Simulation summary

Task: estimate the r²SCAN+rVV10 result for monoclinic Cd2InBi5 (Cm, #8).
Answer: volume 30.4 Å³ per atom

Q: What does r²SCAN+rVV10 give for cubic RuTe2?
A: The net moment is 0.00 μB per atom.

Task: estimate the r²SCAN, with faces that a learned potential relaxed and DFT didn't result for hexagonal MnPdGe (P-62m, #189) (face: (1 1 0)).
Answer: formation energy of a 5 nm particle, from slabs that a learned potential relaxed and DFT didn't -0.234 eV per atom

Q: What does r2SCAN meta-GGA give for rhombohedral Zn2Al3CrO8 (R-3m, #166)?
A: The volume is 9.6 Å³ per atom.

Task: estimate the r2SCAN meta-GGA result for the tetragonal CdGa2GeN4 (110) surface (I-42m, #121).
Answer: surface energy 1.77 J/m²

Q: What does r2SCAN meta-GGA give for trigonal YbMn2Sb2 (P-3m1, #164)?
A: The net moment is 0.00 μB per atom.

Task: estimate the r²SCAN+rVV10 result for Li_i in tetragonal MgHg2Cd2Te5 (I-4m2, #119) (remark: may include the filling of a band).
Answer: binding energy of one added Li atom 0.50 eV and voltage for one added Li atom 0.50 V

Q: What does HSEsol give for defect chalcopyrite CdGa2Se4 (I-4, #82)?
A: The calculated least direct gap is 2.37 eV, the calculated band gap with spin-orbit coupling is 2.22 eV, the density is 5.34 g/cm³ and the energy above competing phases is -19 meV/atom.
As measured, it has a smallest direct gap of 2.43 eV (optical absorption), a band gap of 2.43 eV (single crystal, photoelectric measurements) and a density of 5.32 g/cm³ (defect chalcopyrite).

Q: What does r²SCAN+rVV10 give for Ti2CuSb3 (P-4m2) (remark: with most of the surface rearranged)?
A: The elongation of the equilibrium shape is 1.03, the flatness of the equilibrium shape is 1, the share of the equilibrium shape on its main form of face is 63 %, the mean surface energy of the equilibrium shape is 0.91 J/m², the formation energy of a 5 nm particle is -0.192 eV per atom and the sphericity of the equilibrium shape is 0.85.

Task: estimate the r2SCAN meta-GGA result for tetragonal Ta2Al (I4/mcm, #140).
Answer: density 12.60 g/cm³, energy above competing phases 96 meV/atom, cohesive energy 6.71 eV/atom and states at Fermi level 0.54 per eV per atom
In the lab, Ta2Al (P42/mnm) shows a density of 12.774 g/cm³ (X-ray).

Q: What does r²SCAN, against HSE06's band edges give for Fe_Ge in tetragonal MgCdGe2P4 (I-4, #82)?
A: The defect's donor level, below the conduction-band bottom is 1.74 eV, the defect's acceptor level, above the valence-band top is 0.55 eV and the defect's deepest level, from the nearer band edge is 0.59 eV.

Task: estimate the r²SCAN+U result for orthorhombic SrMn2F6 (Pnma, #62).
Answer: shear modulus 27 GPa and Young's modulus 73 GPa

Task: estimate the r2SCAN meta-GGA result for La2NiSi (Amm2).
Answer: shear modulus 18 GPa and Young's modulus 49 GPa

Q: What does r2SCAN meta-GGA give for the rhombohedral W7Mo (12-32) surface (R-3m, #166)?
A: The surface energy is 3.64 J/m².

Task: estimate the r2SCAN meta-GGA result for the (11-21) surface of CeIr3B2 (P6/mmm).
Answer: work function 4.18 eV

Q: What does r2SCAN meta-GGA give for orthorhombic TbTcAl (Imma, #74)?
A: The energy of the cheapest swap of two unlike atoms is 0.24 eV.